Relaxed structures from a DFT study of a Si dangling bond (backed by three O) near the interface of SiO2 on Si(001) under 1.5% biaxial compression

They can include metastable forms and reference structures, such as a clean host or a free molecule. Learned potentials proposed many of the starting structures, and made any amorphous part.

A reaction's end (H7O69Si133, net moment 1 μB), relaxed in r2SCAN:
209
Lattice="10.7253 0 0 0 10.7253 0 0.5164 0.1638 30.357" pbc="T T T"
O 2.774 8.056 0.132
O 8.188 2.656 0.222
Si 4.357 4.024 0.607
Si 1.624 6.973 0.592
Si 3.888 9.171 0.607
Si 1.269 1.288 0.709
Si 7.142 1.511 0.776
Si 9.301 3.721 0.805
Si 7.326 7.246 0.774
Si 8.99 8.951 0.777
Si 2.775 5.3 1.837
Si 2.802 0.041 1.96
Si 8.208 5.428 1.979
Si 0.098 8.075 1.982
Si 5.486 8.078 1.962
Si 5.598 2.718 2.069
Si 8.175 10.672 2.139
Si 10.757 2.575 2.189
Si 1.469 4.016 3.344
Si 4.148 6.64 3.276
Si 4.166 1.359 3.356
Si 6.891 4.091 3.423
Si 9.573 6.684 3.406
Si 1.449 9.425 3.358
Si 6.728 9.408 3.45
Si 9.486 1.244 3.559
Si 2.814 2.69 4.733
Si 2.812 8.021 4.666
Si 8.156 8.034 4.735
Si 5.444 0.035 4.814
Si 8.168 2.692 4.811
Si 0.166 5.344 4.778
Si 5.476 5.379 4.755
Si 0.156 10.674 4.855
Si 4.151 4.026 6.129
Si 1.501 6.711 6.119
Si 6.826 6.71 6.139
Si 4.108 9.361 6.12
Si 1.487 1.348 6.151
Si 6.811 1.365 6.173
Si 9.541 4.009 6.16
Si 9.49 9.344 6.164
Si 0.141 2.667 7.539
Si 5.479 2.701 7.532
Si 2.824 5.372 7.513
Si 8.175 5.353 7.503
Si 0.132 8.015 7.509
Si 5.477 8.054 7.508
Si 2.797 10.71 7.516
Si 8.167 10.728 7.521
Si 4.137 1.343 8.874
Si 9.508 1.333 8.917
Si 1.489 4.015 8.889
Si 6.842 4.025 8.903
Si 4.159 6.709 8.91
Si 9.526 6.675 8.882
Si 1.449 9.373 8.893
Si 6.809 9.399 8.892
Si 8.163 8.024 10.217
Si 2.828 2.682 10.271
Si 8.167 2.681 10.298
Si 10.865 5.333 10.258
Si 5.512 5.366 10.279
Si 2.799 8.052 10.278
Si 10.85 10.708 10.284
Si 5.468 10.76 10.257
Si 1.491 1.332 11.635
Si 1.481 6.659 11.638
Si 6.862 6.706 11.648
Si 9.473 9.347 11.61
Si 4.132 9.435 11.638
Si 6.773 1.37 11.669
Si 4.181 4.019 11.658
Si 9.538 4.017 11.664
Si 10.894 2.663 13.008
Si 2.868 5.361 13.034
Si 8.201 5.363 13.045
Si 10.787 7.954 12.954
Si 5.505 8.093 12.95
Si 8.086 10.669 12.952
Si 5.478 2.725 13.122
Si 2.811 10.757 13.069
Si 9.447 1.285 14.23
Si 1.408 9.287 14.254
Si 1.547 3.985 14.391
Si 4.231 6.781 14.358
Si 6.785 9.371 14.421
Si 4.137 1.374 14.525
Si 6.867 4.095 14.485
Si 9.513 6.685 14.475
Si 10.732 10.579 15.549
Si 8.237 2.632 15.701
Si 2.777 8.061 15.663
Si 10.934 5.317 15.75
Si 5.706 5.676 15.818
Si 8.147 8.061 15.82
Si 5.486 10.726 15.848
Si 3.014 2.908 15.927
O 1.083 0.869 16.258
Si 9.95 3.599 16.954
Si 4.181 4.546 17.038
Si 1.774 6.478 17.047
Si 7.139 1.128 17.112
Si 3.911 9.494 17.083
Si 9.289 9.602 17.097
Si 0.814 1.972 17.417
O 2.33 2.564 17.443
Si 6.815 7.025 17.46
O 2.987 5.529 17.592
O 8.224 10.736 17.627
H 2.993 10.431 17.785
O 4.944 3.959 18.346
H 9.557 3.972 18.321
O 6.631 1.929 18.439
O 1.115 7.135 18.38
O 9.853 8.871 18.451
Si 5.265 8.404 18.598
O 10.994 1.176 18.718
Si 6.217 3.34 19.105
O 7.478 4.362 19.135
O 9.466 6.307 19.146
Si 10.502 7.559 19.157
Si 7.888 5.929 19.337
O 5.873 9.679 19.464
O 4.65 7.381 19.74
Si 10.718 1.219 20.307
O 5.753 3.085 20.614
O 9.139 1.159 20.707
O 10.93 7.969 20.66
O 0.61 2.597 20.837
O 7.623 6.258 20.922
Si 5.517 10.251 20.945
O 0.693 10.617 20.925
O 4.513 0.789 20.974
O 3.175 2.994 21.258
Si 4.453 7.522 21.35
Si 4.616 2.329 21.465
Si 10.782 9.282 21.587
O 6.878 10.751 21.629
O 1.438 4.907 21.723
O 2.934 7.139 21.729
Si 8.447 0.225 21.849
Si 1.682 3.296 21.809
O 4.803 9.049 21.766
O 9.189 9.513 21.807
O 5.413 6.532 22.182
Si 6.927 6.013 22.371
Si 2.236 5.987 22.618
O 6.939 4.457 22.837
O 5.124 2.481 23
O 0.789 9.071 22.999
O 8.657 0.878 23.306
O 1.416 2.682 23.278
O 3.38 5.147 23.396
O 7.614 6.87 23.564
Si 6.141 3.442 23.824
O 1.299 6.629 23.757
H 1.891 3.022 24.043
Si 0.651 8.031 24.22
O 9.841 7.755 24.552
H 3.97 1.071 24.747
Si 7.986 1.137 24.746
O 7.136 2.507 24.677
O 5.308 4.323 24.898
Si 3.856 5.018 24.925
Si 8.436 7.106 24.936
O 7.042 10.604 25.172
H 3.625 0.737 25.317
O 1.369 8.639 25.511
O 2.737 4.055 25.599
O 3.941 6.46 25.631
O 8.624 5.693 25.723
O 9.19 1.329 25.804
O 7.735 8.157 25.948
O 5.248 8.747 26.046
Si 6.731 9.395 26.208
O 0.734 2.599 26.454
Si 4.398 7.546 26.741
Si 2.074 9.358 26.777
Si 9.967 2.166 26.935
Si 2.014 3.464 26.914
O 9.16 3.536 27.242
Si 8.827 5.122 27.226
O 3.092 8.235 27.404
O 3.054 2.498 27.679
O 5.177 4.091 27.712
O 6.872 9.99 27.715
O 1.635 4.699 27.879
O 10.043 5.949 27.934
O 5.262 6.759 27.866
O 0.946 9.778 27.862
O 5.352 1.397 28.017
O 7.476 5.341 28.072
O 10.11 1.193 28.223
Si 4.512 2.737 28.323
Si 5.908 5.377 28.401
Si 6.093 0.181 28.796
Si 0.568 5.441 28.838
Si 10.787 10.617 28.918
O 1.337 6.634 29.603
O 9.693 9.608 29.56
O 5.019 9.993 29.594
H 7.57 7.182 29.695
O 7.123 0.854 29.831
O 4.399 3.003 29.918
O 10.721 4.37 29.896
O 5.689 5.267 30.012
H 2.294 2.441 30.115
O 0.951 0.351 30.182

A reaction's end (H7O69Si133, net moment 1 μB), relaxed in r2SCAN:
209
Lattice="10.7253 0 0 0 10.7253 0 0.5164 0.1638 30.357" pbc="T T T"
O 2.774 8.056 0.13
O 8.188 2.658 0.221
Si 4.359 4.024 0.61
Si 1.625 6.973 0.592
Si 3.888 9.172 0.606
Si 1.271 1.289 0.712
Si 7.143 1.511 0.774
Si 9.302 3.721 0.805
Si 7.329 7.247 0.77
Si 8.997 8.95 0.769
Si 2.776 5.3 1.837
Si 2.802 0.041 1.962
Si 8.209 5.429 1.978
Si 0.1 8.074 1.983
Si 5.489 8.079 1.959
Si 5.6 2.717 2.07
Si 8.179 10.67 2.132
Si 10.758 2.575 2.19
Si 1.47 4.017 3.344
Si 4.15 6.64 3.274
Si 4.168 1.359 3.356
Si 6.894 4.091 3.423
Si 9.575 6.683 3.406
Si 1.45 9.425 3.359
Si 6.732 9.408 3.445
Si 9.486 1.242 3.558
Si 2.816 2.69 4.733
Si 2.814 8.02 4.665
Si 8.158 8.035 4.734
Si 5.447 0.034 4.812
Si 8.169 2.692 4.81
Si 0.167 5.344 4.778
Si 5.478 5.379 4.753
Si 0.157 10.674 4.854
Si 4.152 4.026 6.129
Si 1.503 6.711 6.119
Si 6.827 6.71 6.138
Si 4.11 9.36 6.118
Si 1.488 1.348 6.15
Si 6.812 1.365 6.173
Si 9.542 4.008 6.159
Si 9.491 9.344 6.164
Si 0.142 2.667 7.539
Si 5.48 2.701 7.531
Si 2.825 5.371 7.513
Si 8.176 5.352 7.502
Si 0.133 8.015 7.508
Si 5.478 8.054 7.507
Si 2.799 10.71 7.515
Si 8.168 10.728 7.521
Si 4.138 1.343 8.874
Si 9.509 1.332 8.917
Si 1.49 4.015 8.889
Si 6.843 4.025 8.903
Si 4.16 6.709 8.91
Si 9.527 6.675 8.882
Si 1.45 9.373 8.892
Si 6.81 9.399 8.891
Si 8.164 8.024 10.217
Si 2.829 2.682 10.271
Si 8.168 2.681 10.297
Si 10.866 5.333 10.257
Si 5.513 5.366 10.279
Si 2.8 8.052 10.278
Si 10.851 10.707 10.283
Si 5.468 10.76 10.257
Si 1.491 1.332 11.635
Si 1.482 6.659 11.638
Si 6.862 6.706 11.647
Si 9.473 9.347 11.61
Si 4.132 9.435 11.638
Si 6.774 1.37 11.669
Si 4.181 4.018 11.657
Si 9.538 4.017 11.664
Si 5.505 8.093 12.949
Si 10.894 2.662 13.007
Si 2.868 5.361 13.034
Si 8.201 5.363 13.044
Si 10.787 7.955 12.954
Si 8.087 10.669 12.952
Si 5.478 2.724 13.122
Si 2.811 10.757 13.069
Si 9.447 1.285 14.23
Si 1.409 9.288 14.255
Si 1.547 3.984 14.39
Si 4.231 6.781 14.358
Si 6.784 9.37 14.421
Si 4.137 1.373 14.525
Si 6.867 4.095 14.485
Si 9.513 6.685 14.474
Si 10.731 10.579 15.549
Si 8.237 2.632 15.701
Si 10.934 5.316 15.748
Si 2.777 8.061 15.663
Si 5.706 5.676 15.818
Si 8.146 8.059 15.82
Si 5.486 10.726 15.848
Si 3.013 2.908 15.927
O 1.081 0.867 16.263
Si 9.949 3.6 16.953
Si 4.18 4.545 17.037
Si 1.774 6.478 17.046
Si 7.138 1.128 17.113
Si 3.912 9.493 17.084
Si 9.287 9.601 17.095
Si 0.812 1.974 17.418
O 2.329 2.565 17.442
Si 6.814 7.024 17.461
O 2.987 5.529 17.591
O 8.223 10.735 17.626
H 2.993 10.431 17.785
O 4.943 3.958 18.346
H 9.556 3.974 18.319
O 6.629 1.927 18.44
O 1.113 7.133 18.378
O 9.852 8.869 18.449
Si 5.264 8.403 18.6
O 10.993 1.184 18.722
Si 6.214 3.338 19.107
O 7.476 4.36 19.136
O 9.464 6.305 19.145
Si 10.5 7.556 19.155
Si 7.886 5.927 19.338
O 5.872 9.679 19.467
O 4.65 7.38 19.742
Si 10.714 1.221 20.31
O 5.749 3.084 20.615
O 9.134 1.16 20.708
O 10.928 7.966 20.657
O 0.606 2.596 20.85
O 7.622 6.254 20.923
Si 5.513 10.252 20.947
O 0.688 10.615 20.924
O 4.509 0.789 20.974
O 3.171 2.996 21.259
Si 4.452 7.522 21.352
Si 4.611 2.329 21.468
Si 10.776 9.28 21.584
O 6.874 10.754 21.633
O 1.434 4.906 21.737
O 2.934 7.136 21.731
Si 8.443 0.224 21.849
Si 1.681 3.295 21.817
O 4.799 9.05 21.767
O 9.183 9.511 21.802
O 5.414 6.535 22.185
Si 6.927 6.012 22.373
Si 2.238 5.987 22.626
O 6.935 4.456 22.839
O 5.118 2.479 23.002
O 0.782 9.069 22.995
O 8.658 0.873 23.307
O 1.425 2.678 23.288
O 3.383 5.146 23.4
O 7.618 6.867 23.565
Si 6.138 3.438 23.826
O 1.309 6.635 23.769
H 1.893 3.032 24.051
Si 0.652 8.036 24.223
O 9.845 7.751 24.558
Si 7.987 1.134 24.747
O 7.137 2.504 24.675
O 5.309 4.321 24.903
Si 3.857 5.014 24.93
Si 8.439 7.103 24.938
H 4.162 1.15 25.227
O 7.041 10.602 25.172
O 1.367 8.666 25.503
O 2.736 4.049 25.6
O 3.937 6.454 25.64
O 8.625 5.69 25.724
O 9.188 1.328 25.807
O 7.738 8.155 25.95
O 5.251 8.741 26.04
Si 6.731 9.391 26.207
H 2.831 10.55 26.325
O 0.731 2.599 26.46
Si 4.394 7.547 26.743
Si 2.081 9.368 26.765
Si 9.963 2.165 26.939
Si 2.011 3.464 26.917
O 9.156 3.535 27.247
Si 8.824 5.121 27.228
O 3.093 8.25 27.39
O 3.051 2.501 27.686
O 5.172 4.095 27.715
O 6.868 9.989 27.714
O 1.633 4.703 27.876
O 10.039 5.948 27.939
O 5.255 6.764 27.873
O 0.974 9.81 27.852
O 5.352 1.401 28.016
O 7.471 5.343 28.07
O 10.105 1.191 28.227
Si 4.511 2.74 28.325
Si 5.904 5.381 28.404
Si 6.092 0.182 28.795
Si 0.567 5.442 28.839
Si 10.798 10.618 28.913
O 1.337 6.636 29.603
O 9.712 9.596 29.551
O 5.016 9.998 29.593
H 7.571 7.181 29.692
O 7.124 0.854 29.829
O 4.402 3.003 29.921
O 10.725 4.369 29.896
O 5.69 5.268 30.015
H 2.297 2.444 30.119
O 0.951 0.354 30.185

A reaction's end (H7O69Si133, net moment 1 μB), relaxed in HSE06:
209
Lattice="10.7253 0 0 0 10.7253 0 0.5164 0.1638 30.357" pbc="T T T"
O 2.783 8.05 0.164
O 8.188 2.658 0.256
Si 4.363 4.033 0.62
Si 1.635 6.968 0.619
Si 3.895 9.165 0.637
Si 1.274 1.277 0.726
Si 7.144 1.511 0.798
Si 9.302 3.719 0.834
Si 7.339 7.247 0.81
Si 9.003 8.954 0.799
Si 2.788 5.303 1.863
Si 2.797 0.028 1.985
Si 8.212 5.425 2.01
Si 0.104 8.069 2.004
Si 5.494 8.075 1.988
Si 5.595 2.716 2.081
Si 0.039 2.567 2.205
Si 8.179 10.671 2.157
Si 4.156 6.639 3.3
Si 4.165 1.356 3.368
Si 1.476 4.013 3.357
Si 6.888 4.087 3.44
Si 9.579 6.681 3.426
Si 1.449 9.418 3.381
Si 6.734 9.408 3.467
Si 9.49 1.242 3.576
Si 2.817 2.687 4.745
Si 2.816 8.017 4.683
Si 8.16 8.033 4.748
Si 5.446 0.035 4.824
Si 8.169 2.69 4.821
Si 0.173 5.34 4.79
Si 5.48 5.376 4.772
Si 0.158 10.671 4.869
Si 4.152 4.023 6.139
Si 1.505 6.707 6.13
Si 6.83 6.709 6.149
Si 4.11 9.361 6.128
Si 1.489 1.347 6.16
Si 6.813 1.364 6.181
Si 9.543 4.007 6.165
Si 9.491 9.343 6.175
Si 0.141 2.666 7.543
Si 5.481 2.7 7.536
Si 2.826 5.369 7.521
Si 8.178 5.351 7.506
Si 0.134 8.013 7.512
Si 5.478 8.054 7.512
Si 2.799 10.708 7.521
Si 8.167 10.727 7.526
Si 4.138 1.343 8.874
Si 9.508 1.332 8.918
Si 1.488 4.014 8.89
Si 6.844 4.024 8.903
Si 4.16 6.709 8.912
Si 9.527 6.674 8.882
Si 1.45 9.371 8.892
Si 6.809 9.4 8.893
Si 8.164 8.023 10.212
Si 2.829 2.681 10.266
Si 8.166 2.68 10.295
Si 10.866 5.335 10.255
Si 5.513 5.365 10.274
Si 2.798 8.051 10.276
Si 10.85 10.706 10.278
Si 5.468 10.761 10.255
Si 1.491 1.33 11.625
Si 4.181 4.018 11.647
Si 1.48 6.659 11.635
Si 6.861 6.707 11.639
Si 9.473 9.347 11.601
Si 4.129 9.437 11.63
Si 6.772 1.37 11.665
Si 9.535 4.019 11.654
Si 10.785 7.958 12.946
Si 5.501 8.093 12.935
Si 8.086 10.665 12.941
Si 10.893 2.663 12.987
Si 2.87 5.36 13.022
Si 8.198 5.364 13.031
Si 5.473 2.725 13.112
Si 2.809 10.757 13.057
Si 9.45 1.288 14.209
Si 1.408 9.292 14.245
Si 4.23 6.782 14.342
Si 1.543 3.982 14.368
Si 6.779 9.369 14.405
Si 4.132 1.373 14.511
Si 6.861 4.1 14.467
Si 9.506 6.687 14.458
Si 10.724 10.582 15.533
Si 2.779 8.061 15.647
Si 8.235 2.633 15.669
Si 10.932 5.318 15.716
Si 5.702 5.678 15.802
Si 8.129 8.052 15.804
Si 5.484 10.725 15.829
Si 2.999 2.906 15.908
O 1.062 0.858 16.274
Si 9.942 3.607 16.916
Si 4.171 4.544 17.01
Si 1.768 6.474 17.02
Si 7.137 1.134 17.084
Si 3.917 9.491 17.066
Si 9.272 9.598 17.063
Si 0.8 1.982 17.408
O 2.316 2.569 17.418
Si 6.807 7.02 17.454
O 2.98 5.527 17.562
O 8.218 10.738 17.591
H 2.998 10.43 17.761
O 4.946 3.961 18.311
H 9.532 4.002 18.271
O 1.097 7.125 18.346
O 6.632 1.943 18.404
O 9.847 8.864 18.408
Si 5.261 8.404 18.591
O 10.98 1.225 18.728
Si 6.209 3.344 19.08
O 7.468 4.366 19.126
O 9.457 6.317 19.143
Si 10.495 7.564 19.128
Si 7.884 5.928 19.335
O 5.864 9.681 19.453
O 4.654 7.388 19.739
Si 10.711 1.245 20.315
O 5.73 3.086 20.582
O 10.937 7.996 20.619
O 9.137 1.18 20.725
O 0.602 2.616 20.86
O 7.627 6.246 20.921
Si 5.514 10.256 20.931
O 0.688 10.636 20.915
O 4.511 0.791 20.957
O 3.164 2.989 21.27
Si 4.462 7.532 21.347
Si 4.609 2.329 21.449
Si 10.778 9.295 21.56
O 6.878 10.753 21.608
O 1.446 4.916 21.745
O 2.95 7.137 21.728
Si 8.442 0.224 21.844
Si 1.679 3.305 21.827
O 4.799 9.062 21.756
O 9.186 9.518 21.774
O 5.434 6.563 22.186
Si 6.937 6.019 22.374
Si 2.248 5.999 22.628
O 6.92 4.465 22.837
O 5.132 2.473 22.976
O 0.773 9.075 22.974
O 8.646 0.842 23.314
O 1.411 2.694 23.293
O 3.386 5.16 23.408
O 7.643 6.856 23.568
Si 6.133 3.434 23.813
O 1.318 6.657 23.76
H 1.869 3.043 24.061
Si 0.656 8.055 24.21
H 3.887 0.91 24.57
O 9.856 7.761 24.563
Si 7.986 1.136 24.749
O 7.139 2.504 24.653
O 5.29 4.285 24.899
Si 3.858 5.013 24.934
Si 8.452 7.114 24.944
H 3.545 0.585 25.15
O 7.038 10.62 25.206
O 1.376 8.693 25.486
O 2.721 4.076 25.613
O 3.975 6.45 25.637
O 8.643 5.714 25.748
O 9.193 1.352 25.795
O 7.742 8.174 25.938
O 5.257 8.742 26.07
Si 6.734 9.4 26.227
O 0.74 2.601 26.474
Si 4.405 7.538 26.75
Si 2.077 9.362 26.778
Si 9.969 2.17 26.938
Si 2.016 3.47 26.928
Si 8.839 5.128 27.244
O 9.169 3.543 27.25
O 3.082 8.218 27.385
O 3.071 2.512 27.678
O 5.207 4.083 27.73
O 6.865 9.989 27.737
O 1.631 4.687 27.908
O 5.256 6.75 27.882
O 0.947 9.769 27.865
O 10.053 5.944 27.964
O 5.347 1.394 28.057
O 7.486 5.353 28.083
O 10.105 1.175 28.21
Si 4.52 2.744 28.34
Si 5.919 5.377 28.417
Si 6.096 0.179 28.825
Si 0.573 5.434 28.868
Si 10.791 10.613 28.919
O 1.352 6.617 29.635
O 9.711 9.606 29.584
O 5.033 9.992 29.633
H 7.584 7.172 29.734
O 7.128 0.854 29.854
O 4.385 3.029 29.928
O 10.72 4.374 29.93
O 5.702 5.267 30.026
O 0.958 0.366 30.171
H 2.33 2.431 30.153

A reaction's end (H7O69Si133, net moment 1 μB), relaxed in HSE06:
209
Lattice="10.7253 0 0 0 10.7253 0 0.5164 0.1638 30.357" pbc="T T T"
O 2.787 8.055 0.169
O 8.192 2.664 0.261
Si 4.367 4.037 0.628
Si 1.639 6.973 0.625
Si 3.899 9.17 0.642
Si 1.278 1.28 0.732
Si 7.149 1.515 0.803
Si 9.307 3.723 0.84
Si 7.344 7.251 0.814
Si 9.011 8.957 0.799
Si 2.792 5.308 1.869
Si 2.802 0.033 1.99
Si 8.217 5.429 2.016
Si 0.109 8.073 2.01
Si 5.5 8.08 1.992
Si 5.6 2.72 2.087
Si 0.044 2.572 2.21
Si 8.186 10.674 2.158
Si 4.161 6.645 3.305
Si 4.17 1.36 3.374
Si 1.48 4.018 3.363
Si 6.893 4.091 3.445
Si 9.584 6.686 3.432
Si 1.454 9.422 3.387
Si 6.74 9.413 3.47
Si 9.495 1.245 3.58
Si 2.821 8.022 4.688
Si 5.451 0.039 4.829
Si 2.822 2.692 4.751
Si 8.174 2.694 4.826
Si 0.177 5.344 4.795
Si 5.485 5.38 4.777
Si 8.165 8.038 4.753
Si 0.162 10.676 4.875
Si 4.156 4.028 6.145
Si 1.51 6.712 6.136
Si 4.116 9.365 6.133
Si 1.493 1.351 6.165
Si 6.817 1.368 6.186
Si 9.547 4.011 6.171
Si 6.834 6.714 6.154
Si 9.495 9.347 6.18
Si 0.145 2.67 7.548
Si 5.485 2.705 7.541
Si 2.831 5.374 7.526
Si 8.183 5.355 7.511
Si 0.138 8.017 7.517
Si 5.483 8.058 7.518
Si 2.804 10.713 7.526
Si 8.171 10.731 7.531
Si 4.143 1.347 8.879
Si 9.512 1.336 8.923
Si 1.493 4.019 8.896
Si 6.848 4.029 8.908
Si 4.164 6.714 8.917
Si 9.532 6.678 8.887
Si 1.454 9.376 8.897
Si 6.814 9.404 8.898
Si 8.168 8.027 10.217
Si 2.833 2.685 10.271
Si 8.17 2.684 10.3
Si 10.87 5.339 10.26
Si 5.517 5.37 10.279
Si 2.802 8.056 10.281
Si 10.854 10.71 10.283
Si 5.473 10.765 10.26
Si 1.495 1.335 11.63
Si 1.484 6.664 11.64
Si 6.865 6.712 11.644
Si 4.133 9.441 11.635
Si 9.477 9.351 11.607
Si 6.776 1.374 11.671
Si 4.185 4.022 11.653
Si 9.539 4.023 11.659
Si 5.505 8.098 12.94
Si 8.09 10.67 12.947
Si 10.896 2.667 12.993
Si 2.874 5.365 13.027
Si 8.201 5.369 13.036
Si 10.789 7.963 12.952
Si 5.477 2.73 13.117
Si 2.813 10.762 13.063
Si 9.454 1.292 14.216
Si 4.234 6.787 14.348
Si 1.412 9.297 14.251
Si 1.547 3.987 14.372
Si 6.782 9.373 14.41
Si 4.135 1.377 14.517
Si 6.865 4.104 14.473
Si 9.509 6.692 14.462
Si 10.728 10.587 15.54
Si 8.237 2.637 15.676
Si 10.936 5.322 15.721
Si 2.782 8.065 15.652
Si 5.706 5.683 15.808
Si 8.132 8.055 15.809
Si 5.488 10.729 15.835
Si 3.002 2.91 15.912
O 1.064 0.859 16.286
Si 9.945 3.612 16.921
Si 4.175 4.548 17.016
Si 1.772 6.478 17.025
Si 7.14 1.139 17.092
Si 3.92 9.494 17.072
Si 9.274 9.602 17.068
Si 0.803 1.989 17.416
O 2.319 2.575 17.423
Si 6.811 7.023 17.46
O 2.984 5.532 17.567
O 8.221 10.743 17.597
H 3.002 10.433 17.768
O 4.948 3.964 18.317
H 9.536 4.008 18.275
O 6.634 1.946 18.413
O 1.1 7.128 18.35
O 9.849 8.867 18.412
Si 5.266 8.409 18.597
O 10.985 1.239 18.74
Si 6.211 3.347 19.089
O 7.471 4.368 19.132
O 9.459 6.32 19.147
Si 10.497 7.567 19.132
Si 7.887 5.93 19.342
O 5.868 9.687 19.457
O 4.662 7.392 19.747
Si 10.714 1.253 20.327
O 5.73 3.094 20.591
O 10.938 7.998 20.622
O 9.139 1.188 20.734
O 0.603 2.62 20.881
O 7.631 6.246 20.928
Si 5.516 10.265 20.933
O 0.686 10.64 20.921
O 4.512 0.799 20.956
O 3.166 2.997 21.281
Si 4.469 7.539 21.354
Si 4.61 2.334 21.459
Si 10.775 9.298 21.563
O 6.878 10.763 21.614
O 2.957 7.14 21.734
Si 8.443 0.229 21.849
Si 1.683 3.312 21.844
O 1.446 4.924 21.767
O 4.8 9.071 21.758
O 9.183 9.52 21.772
O 5.444 6.577 22.198
Si 6.944 6.024 22.383
Si 2.258 6.007 22.641
O 6.918 4.472 22.849
O 5.133 2.475 22.986
O 0.767 9.077 22.977
O 8.65 0.839 23.322
O 1.423 2.701 23.313
O 3.398 5.165 23.417
O 7.659 6.86 23.573
Si 6.135 3.435 23.821
O 1.341 6.673 23.781
H 3.309 10.845 23.845
H 1.869 3.07 24.079
Si 0.667 8.068 24.223
O 9.872 7.758 24.585
O 7.145 2.506 24.657
Si 7.989 1.139 24.756
O 5.293 4.282 24.913
Si 3.863 5.014 24.944
Si 8.462 7.116 24.953
O 7.039 10.625 25.214
O 1.386 8.733 25.481
O 2.721 4.078 25.616
O 3.979 6.449 25.651
O 9.196 1.355 25.802
O 8.645 5.714 25.756
O 7.751 8.179 25.944
O 5.265 8.741 26.073
Si 6.739 9.402 26.233
H 2.852 10.568 26.394
O 0.741 2.606 26.486
Si 4.406 7.543 26.759
Si 2.089 9.378 26.778
Si 9.969 2.172 26.948
Si 2.018 3.476 26.936
O 9.168 3.544 27.261
Si 8.84 5.131 27.253
O 3.086 8.235 27.378
O 3.076 2.519 27.682
O 5.209 4.091 27.739
O 6.867 9.992 27.743
O 1.636 4.695 27.914
O 5.255 6.759 27.896
O 0.972 9.793 27.865
O 10.055 5.946 27.972
O 5.351 1.401 28.061
O 7.487 5.36 28.09
O 10.106 1.176 28.218
Si 4.524 2.75 28.347
Si 5.92 5.385 28.426
Si 6.099 0.184 28.829
Si 0.577 5.439 28.875
Si 10.802 10.614 28.921
O 1.355 6.623 29.641
O 9.726 9.599 29.582
O 5.034 10 29.638
H 7.589 7.175 29.738
O 7.132 0.86 29.858
O 4.389 3.033 29.935
O 10.727 4.378 29.936
O 5.705 5.272 30.035
O 0.958 0.369 30.181
H 2.333 2.432 30.156
